1. Ba2O6TiZr in P4/mmm: revPBE average electron effective mass 0.63 m_0
2. wurtzite AlP in P63mc: r²SCAN average electron effective mass 0.32 m_0
3. K4NaCl5 in C2/m, +2% biaxial strain in the (001) plane: GGA-PBE average electron effective mass 0.45 m_0
4. AlNa3P2 in C2/c, biaxially strained by -3% in the (001) plane: GGA-PBEsol (remark: doubtful: it relaxed to a cell whose proportions differ from the given one's by over 8%) average electron effective mass 0.49 m_0
5. sodium chlorostannate in Fm-3m: TPSS average electron effective mass 0.49 m_0
6. LuO3Y in P3m1, biaxially strained by -3% in the (0001) plane, cell otherwise fixed: GGA-PBE average electron effective mass 0.57 m_0
7. TaVNb2O10 in Cm, at 10 GPa: r²SCAN average electron effective mass 0.78 m_0
8. Ge2O6SiZr in Amm2: GGA-PBEsol average electron effective mass 0.47 m_0
9. O6Si2Sn in C2, under an applied pressure of 6 GPa: WC average electron effective mass 0.47 m_0
10. AlSb in F-43m, +1% uniaxial strain along [111]: r²SCAN (remark: doubtful: the k-points may have missed a band edge, or a crossing of bands) average electron effective mass 0.34 m_0 [expt.: unstrained AlSb (zincblende, F-43m): electron mass 0.39 m_e]
11. anatase hafnium dioxide: r²SCAN average electron effective mass 0.62 m_0
12. Li2NbO6Ta in C2, +2% strain applied along the [010] axis: GGA-PBE average electron effective mass 2.05 m_0